First-principles data

crystal, space group, case, theory, result
K3TaNb2O9, P4mm, +1% uniaxial strain along [110], DFT (PBEsol), mean transverse strain -0.318 %
Ca6AuGa, #12, -, PET-OMAD-S (machine-learned potential), lowest optical phonon at the zone centre (negative if imaginary) -28.02 cm⁻¹